Relaxed structures from a DFT study of Re on Zn's site in MgZn3Se4 (P-43m)

They can include metastable forms and reference structures, such as a clean host or a free molecule. Learned potentials proposed many of the starting structures, and made any amorphous part.

A periodic cell (Mg12ReSe48Zn35, charge -1, atomic moments summing to 3.1 μB), relaxed in r2SCAN:
96
Lattice="5.7376 11.4751 5.7376 5.7376 5.7376 -11.4751 -5.7376 11.4751 -5.7376" pbc="T T T"
Zn 2.859 11.479 -14.329
Zn -0.005 14.364 -14.343
Zn 2.9 22.964 -14.31
Se 1.476 15.758 -12.955
Se 4.272 12.934 -12.925
Zn 2.854 8.64 -11.469
Mg -0.01 11.486 -11.475
Zn 2.857 14.348 -11.487
Mg -0.003 17.258 -11.523
Zn 2.889 20.11 -11.472
Mg 5.733 5.786 -11.422
Mg 5.737 11.444 -11.437
Se 4.203 10.04 -10.026
Se 1.445 12.973 -10.023
Se 4.27 15.743 -10.012
Se -1.467 15.773 -10.026
Se 1.475 18.691 -10.019
Se 7.21 18.68 -9.996
Se 4.286 21.504 -9.99
Zn 2.84 5.738 -8.567
Zn 0.003 8.605 -8.604
Re 5.742 8.602 -8.616
Zn -2.861 11.488 -8.596
Zn 2.847 11.483 -8.631
Zn 5.734 14.331 -8.611
Zn -0.006 14.373 -8.638
Zn 2.864 17.216 -8.623
Zn 8.619 17.214 -8.589
Zn 5.731 20.089 -8.609
Zn 2.862 22.964 -8.614
Se 4.195 7.195 -7.185
Se 1.46 10.014 -7.206
Se 7.279 10.033 -7.188
Se 4.265 12.939 -7.211
Se -1.432 12.955 -7.234
Se 7.201 15.743 -7.208
Se 1.473 15.752 -7.214
Se 4.268 18.678 -7.212
Se 10.003 18.697 -7.193
Se 1.467 21.486 -7.211
Se 7.177 21.493 -7.216
Se 4.258 24.434 -7.205
Mg 5.745 11.439 -5.776
Zn 2.872 14.338 -5.751
Zn 2.862 2.881 -5.728
Zn -2.871 8.623 -5.739
Zn 2.844 8.591 -5.731
Mg -0.002 11.477 -5.743
Zn -2.846 14.329 -5.747
Zn 8.607 14.352 -5.727
Mg 0.008 17.22 -5.739
Mg 5.735 17.213 -5.735
Zn 2.871 20.083 -5.746
Se -1.438 9.984 -4.273
Se 4.263 10.006 -4.278
Se -4.184 12.925 -4.293
Se 1.47 12.946 -4.273
Se 7.187 12.943 -4.28
Se 4.261 15.742 -4.269
Se -1.455 15.759 -4.276
Se 9.989 15.759 -4.254
Se 1.469 18.698 -4.268
Se 7.193 18.682 -4.274
Se 4.263 21.484 -4.269
Se 1.448 7.189 -4.247
Zn -0.002 2.882 -2.853
Zn 2.861 5.729 -2.868
Zn -0.006 8.582 -2.862
Zn 5.738 8.608 -2.889
Zn -2.839 11.475 -2.892
Zn 2.863 11.461 -2.878
Zn -0.006 14.348 -2.875
Zn 5.722 14.329 -2.865
Zn 2.863 17.215 -2.873
Zn 0.024 20.118 -2.852
Se 1.476 4.268 -1.458
Se 4.276 7.208 -1.475
Se 1.466 9.998 -1.469
Se -1.45 12.946 -1.459
Se 4.251 12.934 -1.465
Se 7.165 15.719 -1.456
Se 1.466 15.751 -1.468
Se -1.433 18.725 -1.455
Se 4.259 18.682 -1.469
Se 1.47 21.519 -1.45
Zn 2.869 8.599 -0.002
Mg 0.009 11.475 0.003
Mg 5.74 11.481 0
Zn 2.861 14.347 0.001
Mg 0.005 17.229 0.006
Mg 5.725 17.212 0.007
Se 1.482 7.205 1.474
Se 4.273 10.012 1.468
Se 7.201 12.949 1.477
Se 4.255 15.746 1.477
Se 1.473 18.697 1.474

A periodic cell (Mg12ReSe48Zn35, charge -1, atomic moments summing to 3.4 μB), relaxed in r2SCAN:
96
Lattice="5.7376 11.4751 5.7376 5.7376 5.7376 -11.4751 -5.7376 11.4751 -5.7376" pbc="T T T"
Mg 0.037 17.265 -17.148
Se 1.403 18.781 -15.643
Zn 2.821 17.254 -14.36
Zn 0.008 14.362 -14.322
Se 4.236 12.982 -12.923
Se 1.472 15.764 -12.938
Zn -2.845 14.345 -11.477
Mg -0.013 17.225 -11.491
Mg 5.74 17.188 -11.462
Mg 5.756 22.968 -11.45
Mg 0.085 11.545 -11.41
Zn 2.77 14.309 -11.399
Zn 2.943 20.024 -11.399
Se 4.112 10.032 -10.302
Se 7.201 12.931 -9.99
Se 4.265 15.739 -10.002
Se -1.468 15.754 -10.012
Se 1.465 18.668 -9.989
Se 4.293 21.495 -9.982
Se 1.537 12.903 -9.9
Zn 0.047 14.315 -8.673
Zn 0.025 8.617 -8.616
Zn -2.834 11.495 -8.587
Zn 5.72 14.334 -8.599
Zn 2.871 17.186 -8.591
Zn 5.738 20.078 -8.605
Zn 2.879 22.967 -8.594
Re 5.518 9.074 -8.46
Zn 3.653 10.741 -7.882
Se 4.206 7.202 -7.179
Se -1.465 12.977 -7.199
Se 7.211 15.735 -7.208
Se 1.451 15.758 -7.191
Se 4.275 18.677 -7.202
Se 1.483 21.476 -7.205
Se 7.17 21.493 -7.239
Se 4.293 24.413 -7.193
Se 1.449 9.961 -7.131
Se 7.397 10.063 -7.093
Se 4.273 13.023 -7.138
Zn 8.533 19.981 -5.871
Mg 5.714 11.436 -5.78
Zn 2.798 8.54 -5.656
Zn -2.851 8.637 -5.725
Mg 0.003 11.512 -5.749
Zn -2.906 14.312 -5.69
Zn 8.597 14.337 -5.718
Zn 2.843 14.378 -5.705
Mg 0.014 17.224 -5.721
Mg 5.727 17.189 -5.737
Zn 2.907 20.105 -5.725
Se -1.471 10.053 -4.267
Se 7.198 12.92 -4.269
Se -1.459 15.745 -4.266
Se 10.013 15.748 -4.267
Se 1.49 18.705 -4.255
Se 7.194 18.659 -4.279
Se 4.297 21.506 -4.266
Se 1.415 7.159 -4.193
Se 4.258 9.984 -4.249
Se 1.467 12.951 -4.243
Se 4.264 15.757 -4.236
Zn -2.851 5.746 -2.851
Zn 2.872 5.694 -2.854
Zn -0.049 8.62 -2.854
Zn 5.73 8.599 -2.855
Zn 2.866 11.456 -2.861
Zn 5.745 14.326 -2.875
Zn -2.806 17.249 -2.869
Zn 8.599 17.199 -2.866
Zn -0.001 14.357 -2.849
Zn 2.883 17.238 -2.843
Zn 0.035 20.116 -2.849
Se 1.474 4.248 -1.46
Se 4.263 7.185 -1.459
Se 1.464 9.989 -1.461
Se -1.451 12.929 -1.459
Se 4.268 12.934 -1.465
Se 7.197 15.729 -1.464
Se 1.474 15.759 -1.452
Se 4.284 18.701 -1.455
Se -1.429 18.718 -1.45
Se 1.483 21.52 -1.445
Mg 0.006 5.758 -0.034
Zn 2.861 8.581 0.005
Mg 5.751 11.472 -0.002
Zn 2.867 14.332 0.001
Mg 5.732 17.199 0.004
Se 4.284 9.984 1.45
Se 1.473 12.929 1.473
Se 7.222 12.94 1.465
Se 4.262 15.732 1.475
Se 1.49 18.704 1.48
Zn 2.881 11.433 2.851
Zn 5.747 14.334 2.867
Se 4.288 12.881 4.226

A periodic cell (Mg6ReSe24Zn17, charge -3, atomic moments summing to 1.6 μB), relaxed in r2SCAN with forces of up to 0.22 eV/Å left:
48
Lattice="-5.7376 -5.7376 5.7376 -5.7376 5.7376 5.7376 -5.7376 0 -11.4751" pbc="T T T"
Zn -8.588 0.045 -8.535
Se -7.275 1.588 -7.184
Se -10.077 4.267 -7.13
Mg -5.801 0.083 -5.819
Mg -11.44 -5.632 -5.677
Zn -8.766 2.764 -5.663
Zn -8.689 -2.797 -5.639
Se -7.168 -1.395 -4.266
Se -10.146 -4.057 -4.148
Se -10.124 1.413 -4.136
Zn -2.875 -0.028 -2.935
Zn -8.566 0.005 -2.827
Zn -11.578 2.896 -2.798
Re -11.614 -2.4 -2.71
Zn -13.467 -0.853 -2.109
Se -4.283 -1.461 -1.51
Se -7.177 1.541 -1.473
Se -10.032 4.326 -1.484
Se -13.041 1.622 -1.368
Se -9.748 -1.44 -1.332
Mg -11.613 -0.201 -0.267
Mg -5.76 0 -0.024
Zn -8.666 2.88 -0.024
Zn -8.475 -2.906 0.052
Se -10.019 -4.26 1.442
Se -10.09 1.418 1.361
Se -4.299 1.448 1.439
Se -7.199 4.26 1.413
Se -13.056 -1.459 1.468
Se -7.167 -1.434 1.52
Se -1.486 -1.409 1.46
Zn -5.656 -2.878 2.824
Zn -11.519 -2.799 2.788
Zn -14.423 0.11 2.792
Zn -8.63 0.07 2.825
Zn -11.475 2.853 2.811
Zn -5.715 2.885 2.866
Se -7.199 -4.322 4.173
Se -10.042 -1.444 4.166
Se -4.306 -1.413 4.284
Se -12.885 1.435 4.259
Se -7.221 1.509 4.253
Zn -8.669 -2.957 5.573
Mg -11.377 0.037 5.767
Mg -5.808 -0.047 5.801
Zn -8.659 2.87 5.772
Se -7.466 -1.46 6.92
Se -9.954 1.473 7.237

A periodic cell (Mg12ReSe48Zn35, charge +3, atomic moments summing to 1.7 μB), relaxed in r2SCAN:
96
Lattice="5.7376 11.4751 5.7376 5.7376 5.7376 -11.4751 -5.7376 11.4751 -5.7376" pbc="T T T"
Se 1.442 18.759 -15.68
Zn 2.987 17.094 -14.19
Se 4.26 12.94 -12.939
Se 1.454 15.714 -12.93
Zn 2.89 14.342 -11.449
Mg 0.051 17.176 -11.435
Zn 2.982 19.94 -11.34
Se 1.454 12.945 -10.013
Se 7.191 12.988 -10.008
Se -1.486 15.76 -10.024
Se 4.275 15.759 -10.013
Se 1.447 18.674 -9.976
Se 4.267 21.498 -10.016
Se 4.316 9.95 -9.931
Re 5.74 8.603 -8.601
Zn -0.008 14.383 -8.61
Zn 5.743 14.404 -8.593
Zn 2.881 17.193 -8.594
Zn 0.012 20.092 -8.553
Zn 5.732 20.067 -8.616
Zn 2.853 22.946 -8.604
Zn 5.736 25.776 -8.609
Zn 2.759 11.626 -8.459
Se 4.295 7.277 -7.271
Se 7.166 9.953 -7.276
Se 1.442 10.019 -7.208
Se -1.48 12.954 -7.215
Se 4.284 12.992 -7.192
Se 1.466 15.745 -7.209
Se 7.22 15.77 -7.206
Se 4.262 18.69 -7.22
Se 1.476 21.49 -7.198
Se 7.205 21.5 -7.213
Se 4.266 24.409 -7.217
Zn -2.748 14.511 -5.867
Zn 8.486 19.945 -5.879
Zn 8.59 14.343 -5.762
Mg 5.709 17.21 -5.762
Mg 11.422 17.184 -5.779
Zn 2.878 25.805 -5.755
Mg -0.023 11.507 -5.717
Mg 5.677 11.527 -5.694
Zn 2.856 14.383 -5.708
Mg 0.039 17.243 -5.742
Zn 2.867 20.078 -5.745
Mg 5.718 22.942 -5.739
Zn 2.757 8.765 -5.6
Se 1.465 7.211 -4.272
Se -1.479 10.008 -4.271
Se 1.484 12.938 -4.274
Se 7.219 12.939 -4.288
Se -1.43 15.746 -4.259
Se 10.025 15.72 -4.282
Se 4.274 15.757 -4.265
Se 1.474 18.703 -4.257
Se 7.174 18.704 -4.269
Se 4.249 21.496 -4.272
Se 4.289 10.02 -4.232
Zn 8.485 17.089 -3.022
Zn -2.747 17.354 -3.012
Zn 2.897 5.774 -2.869
Zn 0.073 14.349 -2.867
Zn 5.733 14.342 -2.893
Zn 2.865 17.222 -2.88
Zn 0.017 20.106 -2.865
Zn 5.671 20.102 -2.872
Zn 2.847 22.963 -2.889
Zn 0.004 8.624 -2.843
Zn 2.88 11.511 -2.835
Se 1.453 4.29 -1.507
Se 4.273 7.215 -1.453
Se 1.482 10.015 -1.474
Se -1.434 12.956 -1.47
Se 4.294 12.958 -1.468
Se 1.494 15.746 -1.469
Se 7.212 15.746 -1.472
Se -1.458 18.682 -1.457
Se 4.259 18.691 -1.47
Se 1.479 21.505 -1.451
Mg 0.061 5.795 -0.042
Zn 2.889 8.641 -0.005
Mg 0.042 11.473 0.019
Mg 5.741 11.476 -0.001
Zn 2.884 14.338 -0.006
Mg 0.025 17.201 -0.01
Mg 5.731 17.225 -0.022
Zn 2.853 20.069 -0.005
Se 4.275 15.758 1.447
Se 4.283 10.009 1.473
Se 1.482 12.959 1.472
Se 7.21 12.956 1.452
Se 1.471 18.675 1.467
Zn 2.872 11.469 2.837
Zn 5.737 14.353 2.809
Zn 2.882 17.206 2.844
Se 4.292 12.951 4.237

A periodic cell (Mg12ReSe48Zn35, charge +1), relaxed in r2SCAN with forces of up to 0.18 eV/Å left:
96
Lattice="5.7376 11.4751 5.7376 5.7376 5.7376 -11.4751 -5.7376 11.4751 -5.7376" pbc="T T T"
Se 1.455 18.718 -15.718
Zn 2.904 17.193 -14.303
Se 1.47 15.739 -12.946
Zn 2.876 14.344 -11.472
Mg 0.036 17.189 -11.445
Zn 2.906 20.043 -11.442
Se 4.294 9.979 -9.977
Se 1.478 12.936 -10.005
Se -1.469 15.745 -10.007
Se 4.27 15.748 -10.012
Se 1.47 18.687 -9.995
Se 4.269 21.487 -10.011
Re 5.742 8.616 -8.607
Zn 2.847 11.505 -8.562
Zn 0.002 14.342 -8.602
Zn 5.739 14.362 -8.609
Zn 2.877 17.207 -8.605
Zn 0.002 20.08 -8.585
Zn 5.734 20.072 -8.609
Zn 2.864 22.944 -8.608
Zn 5.733 25.806 -8.608
Se 4.297 7.237 -7.229
Se 1.459 10.012 -7.204
Se 7.191 9.977 -7.233
Se -1.479 12.946 -7.201
Se 4.277 12.959 -7.207
Se 1.471 15.742 -7.213
Se 7.207 15.753 -7.208
Se 4.266 18.684 -7.209
Se 1.471 21.483 -7.205
Se 7.211 21.487 -7.206
Se 4.269 24.412 -7.208
Zn 8.595 14.343 -5.751
Zn -2.833 14.402 -5.767
Mg 11.446 17.196 -5.761
Zn 8.573 20.042 -5.77
Zn 2.847 8.655 -5.706
Mg -0.001 11.488 -5.731
Mg 5.706 11.498 -5.717
Zn 2.867 14.35 -5.737
Mg 0.015 17.219 -5.745
Mg 5.728 17.212 -5.744
Zn 2.865 20.077 -5.739
Mg 5.735 22.946 -5.733
Zn 2.873 25.813 -5.742
Se 1.476 7.211 -4.277
Se -1.476 10.015 -4.274
Se 4.277 10.01 -4.254
Se 1.476 12.946 -4.271
Se 7.209 12.94 -4.278
Se 4.271 15.743 -4.272
Se 10.005 15.738 -4.274
Se -1.449 15.751 -4.266
Se 1.469 18.683 -4.267
Se 7.195 18.685 -4.268
Se 4.261 21.483 -4.268
Zn 2.875 5.746 -2.869
Zn 0 8.614 -2.872
Zn 2.869 11.485 -2.861
Zn 0.022 14.345 -2.867
Zn 5.737 14.342 -2.877
Zn -2.835 17.241 -2.907
Zn 2.865 17.208 -2.874
Zn 8.581 17.189 -2.906
Zn -0.004 20.083 -2.881
Zn 5.716 20.084 -2.867
Zn 2.859 22.95 -2.875
Se 1.467 4.276 -1.48
Se -1.466 7.203 -1.467
Se 4.267 7.205 -1.463
Se 1.469 10.008 -1.477
Se -1.451 12.946 -1.464
Se 4.278 12.946 -1.471
Se 1.474 15.744 -1.471
Se 7.216 15.749 -1.472
Se -1.47 18.678 -1.469
Se 4.264 18.681 -1.47
Se 1.466 21.484 -1.466
Mg 0.037 5.766 -0.019
Zn 2.871 8.617 -0.01
Mg 0.014 11.472 0.005
Mg 5.738 11.474 -0.001
Zn 2.872 14.34 -0.01
Mg 0.008 17.21 -0.005
Mg 5.737 17.215 -0.006
Zn 2.865 20.075 -0.005
Se 1.473 7.22 1.469
Se 4.267 10.008 1.466
Se 1.471 12.95 1.464
Se 7.206 12.949 1.463
Se 4.27 15.745 1.46
Se 1.468 18.68 1.469
Zn 2.863 11.471 2.856
Zn 5.735 14.347 2.852
Zn 2.874 17.208 2.86
Se 4.27 12.946 4.257

A periodic cell (Mg12ReSe48Zn35, atomic moments summing to 0.8 μB), relaxed in r2SCAN:
96
Lattice="5.7376 11.4751 5.7376 5.7376 5.7376 -11.4751 -5.7376 11.4751 -5.7376" pbc="T T T"
Zn 2.861 11.478 -14.335
Zn -0.001 14.367 -14.341
Se 4.262 12.93 -12.912
Se 1.467 15.777 -12.947
Se 4.267 24.432 -12.935
Mg -0.005 11.485 -11.474
Zn 2.862 14.362 -11.481
Mg -0.017 17.254 -11.495
Zn 2.876 20.092 -11.485
Mg 5.737 11.449 -11.435
Se 1.464 12.964 -10.023
Se -1.471 15.77 -10.02
Se 4.271 15.753 -10.012
Se 1.47 18.693 -10.016
Se 4.266 21.496 -10.01
Se 7.205 24.436 -9.996
Se 4.255 9.977 -9.931
Re 5.782 8.508 -8.672
Zn 2.846 5.768 -8.584
Zn -0.019 8.615 -8.595
Zn -2.873 11.486 -8.611
Zn 2.832 11.489 -8.593
Zn 5.732 14.344 -8.612
Zn 0.015 14.372 -8.633
Zn 2.869 17.22 -8.618
Zn 8.608 17.214 -8.599
Zn 5.733 20.09 -8.607
Zn 2.864 22.961 -8.611
Se 7.177 9.966 -7.252
Se 4.22 7.304 -7.187
Se 1.437 10.025 -7.194
Se 4.267 12.944 -7.213
Se -1.438 12.955 -7.243
Se 7.202 15.747 -7.207
Se 1.48 15.753 -7.214
Se 4.266 18.688 -7.211
Se 10.009 18.694 -7.198
Se 1.471 21.489 -7.21
Se 7.204 21.488 -7.197
Se 4.27 24.432 -7.211
Mg 5.726 11.456 -5.758
Zn -2.789 14.389 -5.784
Zn 2.87 2.872 -5.734
Mg -0.006 5.74 -5.733
Zn -2.874 8.613 -5.74
Zn 2.804 8.649 -5.681
Mg -0.015 11.496 -5.728
Zn 2.873 14.34 -5.745
Zn 8.612 14.368 -5.726
Mg 0.022 17.23 -5.744
Mg 5.73 17.214 -5.74
Zn 2.871 20.088 -5.741
Zn 8.591 20.079 -5.724
Se -1.456 9.992 -4.265
Se 4.263 10.02 -4.256
Se -4.143 12.924 -4.333
Se 7.202 12.942 -4.288
Se 1.473 12.952 -4.268
Se 4.265 15.744 -4.271
Se -1.439 15.764 -4.269
Se 10.005 15.783 -4.251
Se 1.474 18.696 -4.267
Se 7.18 18.689 -4.263
Se 4.264 21.492 -4.269
Se 1.442 7.201 -4.237
Zn 0.002 2.883 -2.864
Zn 2.867 5.748 -2.863
Zn 5.739 8.611 -2.874
Zn 2.869 11.489 -2.858
Zn 5.739 14.342 -2.877
Zn 0.019 14.36 -2.866
Zn -2.861 17.207 -2.867
Zn 2.867 17.217 -2.874
Zn -0.002 20.093 -2.869
Zn -0.015 8.598 -2.837
Zn -2.805 11.468 -2.846
Se 1.473 4.28 -1.461
Se 4.276 7.212 -1.469
Se 1.468 10.012 -1.466
Se -1.437 12.961 -1.458
Se 4.272 12.954 -1.463
Se 7.204 15.745 -1.464
Se 1.474 15.76 -1.462
Se 4.261 18.682 -1.464
Se 1.47 21.49 -1.471
Mg 0.008 0.011 -0.003
Zn 2.866 8.606 -0.006
Mg 0.016 11.482 0.013
Mg 5.739 11.478 0.002
Zn 2.871 14.356 0.001
Mg 0.003 17.228 0.005
Se 1.472 7.207 1.471
Se 4.264 10.012 1.469
Se 1.477 12.957 1.477
Se 7.2 12.954 1.47
Se 4.263 15.754 1.478

A periodic cell (Mg12ReSe48Zn35, charge +2, atomic moments summing to 0.9 μB), relaxed in r2SCAN:
96
Lattice="5.7376 11.4751 5.7376 5.7376 5.7376 -11.4751 -5.7376 11.4751 -5.7376" pbc="T T T"
Se 1.46 18.74 -15.691
Zn 2.919 17.144 -14.256
Se 4.26 12.934 -12.941
Se 1.455 15.714 -12.937
Se 4.27 24.418 -12.931
Zn 2.884 14.339 -11.451
Mg 0.045 17.187 -11.446
Zn 2.939 20.005 -11.393
Se 1.462 12.933 -10.009
Se 7.197 12.976 -10.006
Se -1.479 15.751 -10.024
Se 4.27 15.756 -10.005
Se 1.458 18.687 -9.985
Se 4.271 21.497 -10.01
Se 4.284 9.956 -9.941
Re 5.74 8.602 -8.601
Zn -0.006 14.357 -8.604
Zn 5.745 14.39 -8.592
Zn 2.882 17.213 -8.592
Zn 0.012 20.095 -8.561
Zn 5.734 20.073 -8.606
Zn 2.86 22.943 -8.603
Zn 5.735 25.777 -8.607
Zn 2.806 11.551 -8.518
Se 4.273 7.265 -7.261
Se 7.199 9.955 -7.264
Se 1.444 10.006 -7.211
Se -1.489 12.944 -7.21
Se 4.276 12.976 -7.199
Se 1.467 15.745 -7.21
Se 7.218 15.764 -7.199
Se 4.267 18.694 -7.203
Se 1.478 21.492 -7.194
Se 7.212 21.492 -7.204
Se 4.268 24.405 -7.212
Zn -2.815 14.442 -5.816
Mg 11.429 17.189 -5.769
Zn 8.545 20.003 -5.809
Zn 2.875 25.802 -5.754
Zn 2.804 8.7 -5.664
Mg -0.013 11.494 -5.723
Mg 5.692 11.506 -5.712
Zn 8.595 14.344 -5.747
Zn 2.86 14.373 -5.715
Mg 0.016 17.225 -5.739
Mg 5.727 17.218 -5.744
Zn 2.859 20.078 -5.731
Mg 5.724 22.939 -5.737
Se 1.466 7.204 -4.282
Se -1.488 10.006 -4.275
Se 1.475 12.947 -4.268
Se 7.218 12.934 -4.283
Se -1.457 15.742 -4.26
Se 10.023 15.723 -4.27
Se 4.276 15.757 -4.262
Se 1.465 18.692 -4.258
Se 7.194 18.698 -4.257
Se 4.253 21.488 -4.269
Se 4.283 10.012 -4.245
Zn 8.552 17.143 -2.952
Zn 2.893 5.765 -2.872
Zn 0.002 8.618 -2.862
Zn 5.738 14.341 -2.886
Zn 0.044 14.354 -2.858
Zn 2.863 17.218 -2.875
Zn -0.006 20.09 -2.875
Zn 5.685 20.086 -2.869
Zn 2.846 22.952 -2.887
Zn 2.883 11.507 -2.848
Se 1.454 4.283 -1.503
Se 4.27 7.214 -1.458
Se 1.474 10.018 -1.48
Se -1.456 12.953 -1.473
Se 4.289 12.959 -1.465
Se 7.218 15.745 -1.474
Se 1.482 15.753 -1.466
Se 4.257 18.683 -1.466
Se 1.466 21.494 -1.459
Mg 0.046 5.775 -0.027
Zn 2.876 8.634 -0.008
Mg 0.018 11.476 0.008
Mg 5.741 11.48 0.002
Zn 2.873 14.342 -0.01
Mg 0.015 17.206 -0.006
Mg 5.73 17.213 -0.019
Zn 2.85 20.067 -0.007
Se 4.272 10.014 1.469
Se 1.474 12.96 1.468
Se 7.208 12.955 1.457
Se 4.268 15.751 1.451
Se 1.469 18.672 1.468
Zn 2.932 5.824 2.792
Zn 2.864 11.475 2.846
Zn 5.73 14.35 2.823
Zn 2.875 17.201 2.85
Se 4.281 12.952 4.246

A periodic cell (Mg6ReSe24Zn17, charge +3, net moment 2 μB), relaxed in HSE06:
48
Lattice="-5.7376 -5.7376 5.7376 -5.7376 5.7376 5.7376 -5.7376 0 -11.4751" pbc="T T T"
Se -7.162 1.542 -7.275
Zn -8.504 -2.723 -5.845
Mg -5.655 -0.021 -5.702
Zn -8.71 3.013 -5.633
Se -7.178 -1.462 -4.273
Se -10.016 1.465 -4.287
Se -10.062 -4.187 -4.192
Se -12.904 -1.532 -4.198
Zn -8.485 0.113 -2.985
Re -11.482 -2.851 -2.863
Zn -2.869 -0.032 -2.869
Zn -11.475 2.87 -2.87
Zn -5.733 2.865 -2.817
Se -7.177 -4.25 -1.479
Se -10.052 -1.531 -1.537
Se -4.262 -1.469 -1.462
Se -12.936 1.469 -1.451
Se -10.025 4.239 -1.454
Se -7.215 1.462 -1.446
Mg -5.733 -0.015 -0.017
Mg -0.087 -0.018 -0.033
Zn -8.604 2.856 0.028
Zn -8.494 -3.013 0.128
Mg -11.523 0.038 0.058
Se -10.026 -4.265 1.505
Se -12.937 -1.457 1.497
Se -7.208 -1.453 1.451
Se -9.993 1.437 1.46
Se -4.299 1.487 1.478
Se -7.215 4.268 1.462
Zn -2.96 -0.098 2.705
Zn -5.742 -2.873 2.814
Zn -8.606 -0.019 2.868
Zn -11.405 2.862 2.863
Zn -5.807 2.862 2.872
Zn -14.255 -0.098 3.034
Se -7.188 -4.264 4.231
Se -4.279 -1.456 4.244
Se -10.008 -1.451 4.286
Se -7.22 1.437 4.276
Se -4.304 4.277 4.274
Zn -8.723 -3.013 5.605
Mg -5.695 0.037 5.682
Zn -8.609 2.856 5.707
Mg -11.483 -0.014 5.755
Se -9.998 1.462 7.182
Se -7.19 4.238 7.192
Zn -8.731 0.114 8.724

A periodic cell (Mg6ReSe24Zn17, charge -1, net moment 4 μB), relaxed in HSE06:
48
Lattice="-5.7376 -5.7376 5.7376 -5.7376 5.7376 5.7376 -5.7376 0 -11.4751" pbc="T T T"
Se -7.287 1.485 -7.177
Se -10.065 4.257 -7.139
Mg -5.769 0.028 -5.77
Mg -11.463 -5.655 -5.698
Zn -8.706 -2.835 -5.66
Zn -8.731 2.809 -5.671
Se -7.211 -1.431 -4.266
Se -10.115 -4.155 -4.157
Se -10.096 1.419 -4.187
Zn -5.744 -2.857 -2.885
Zn -8.567 0.034 -2.851
Zn -2.868 -0.028 -2.906
Zn -11.548 2.893 -2.843
Re -11.715 -2.393 -2.739
Zn -13.594 -0.705 -2.167
Se -7.18 -4.285 -1.478
Se -4.283 -1.452 -1.486
Se -7.187 1.52 -1.472
Se -10.032 4.299 -1.484
Se -12.991 1.572 -1.38
Se -9.85 -1.412 -1.343
Mg -11.523 -0.015 -0.059
Mg -5.757 0.001 -0.02
Zn -8.638 2.888 -0.016
Zn -8.523 -2.922 0.059
Se -13.014 -1.453 1.445
Se -1.478 -1.438 1.44
Se -10.036 1.47 1.439
Se -4.291 1.462 1.444
Se -7.195 4.291 1.406
Se -10.027 -4.272 1.455
Se -7.187 -1.446 1.489
Zn -5.666 -2.901 2.789
Zn -11.506 -2.818 2.813
Zn -14.39 0.058 2.842
Zn -5.738 2.901 2.834
Zn -8.61 0.037 2.854
Zn -2.881 -0.01 2.862
Se -7.19 -4.304 4.191
Se -10.053 -1.438 4.208
Se -7.227 1.532 4.238
Se -4.299 -1.447 4.265
Zn -8.69 -2.968 5.577
Mg -5.766 0.039 5.683
Mg -11.394 0.074 5.776
Zn -8.689 2.845 5.78
Se -7.383 -1.426 6.897
Se -9.922 1.421 7.273

A periodic cell (Mg6ReSe24Zn17, net moment 1 μB), relaxed in HSE06:
48
Lattice="-5.7376 -5.7376 5.7376 -5.7376 5.7376 5.7376 -5.7376 0 -11.4751" pbc="T T T"
Se -7.2 -1.44 -10
Se -7.281 1.522 -7.167
Zn -8.509 -2.836 -5.804
Mg -5.726 0.038 -5.77
Mg -11.475 -5.706 -5.725
Mg -11.479 -0.052 -5.701
Zn -8.684 2.89 -5.692
Se -9.895 -4.24 -4.34
Se -7.152 -1.454 -4.296
Se -10.028 1.437 -4.251
Se -12.933 -1.537 -4.207
Re -11.459 -2.997 -2.899
Zn -8.589 -0.036 -2.885
Zn -2.861 -0.007 -2.875
Zn -11.465 2.878 -2.879
Zn -5.726 2.856 -2.879
Se -7.16 -4.276 -1.472
Se -10.022 -1.545 -1.539
Se -4.258 -1.476 -1.472
Se -12.905 1.444 -1.504
Se -7.208 1.457 -1.484
Se -9.998 4.299 -1.488
Zn -8.581 -2.88 -0.022
Mg -11.466 -0.052 -0.047
Mg -5.743 -0.013 -0.021
Zn -8.61 2.87 -0.022
Se -10.003 1.434 1.426
Se -9.988 -4.27 1.452
Se -12.927 -1.481 1.454
Se -7.201 -1.471 1.456
Se -4.301 1.458 1.458
Se -7.203 4.259 1.46
Zn -11.441 2.854 2.841
Zn -5.736 -2.878 2.866
Zn -14.289 0.005 2.857
Zn -8.601 -0.004 2.861
Zn -2.898 0.012 2.87
Zn -5.753 2.853 2.881
Se -7.209 -4.267 4.273
Se -10.001 -1.471 4.269
Se -4.27 -1.47 4.269
Se -7.197 1.434 4.296
Se -4.31 4.279 4.283
Zn -8.622 -2.88 5.746
Mg -11.458 -0.012 5.748
Zn -8.588 2.871 5.743
Se -9.995 1.462 7.208
Zn -8.618 -0.025 8.614

A periodic cell (Mg6ReSe24Zn17, net moment 5 μB), relaxed in HSE06:
48
Lattice="-5.7376 -5.7376 5.7376 -5.7376 5.7376 5.7376 -5.7376 0 -11.4751" pbc="T T T"
Se -7.202 -1.467 -10.003
Se -10.022 -1.493 -7.187
Se -7.294 1.406 -7.16
Zn -8.544 -2.86 -5.773
Mg -5.713 0.003 -5.753
Zn -8.65 2.875 -5.722
Se -9.896 -4.335 -4.335
Se -7.174 -1.468 -4.281
Se -10.018 1.45 -4.265
Re -11.467 -2.94 -2.887
Zn -8.565 0.01 -2.889
Zn -2.861 -0.018 -2.876
Zn -11.465 2.866 -2.878
Se -7.177 -4.275 -1.474
Se -4.264 -1.475 -1.471
Se -9.93 -1.447 -1.451
Se -12.915 1.451 -1.491
Se -7.18 1.474 -1.474
Se -9.995 4.272 -1.486
Zn -8.564 -2.88 0.009
Mg -11.456 -0.013 -0.02
Mg -5.735 -0.009 -0.011
Mg -0.011 0.003 0.002
Zn -8.6 2.867 -0.016
Se -12.913 -1.495 1.436
Se -9.984 -4.28 1.456
Se -7.187 -1.463 1.475
Se -9.995 1.463 1.45
Se -4.283 1.462 1.46
Se -7.198 4.261 1.458
Zn -11.454 -2.882 2.847
Zn -5.744 -2.879 2.876
Zn -14.279 -0.038 2.87
Zn -8.6 0.002 2.862
Zn -2.916 -0.037 2.854
Zn -11.453 2.86 2.856
Zn -5.744 2.859 2.865
Se -10.016 -1.462 4.249
Se -7.213 -4.278 4.268
Se -7.204 1.464 4.272
Se -4.289 4.269 4.267
Zn -8.637 -2.88 5.711
Mg -11.466 -0.008 5.737
Mg -5.745 -0.012 5.743
Zn -8.598 2.868 5.738
Se -7.274 -1.443 7.172
Se -10.019 1.476 7.198
Zn -8.636 0.013 8.613
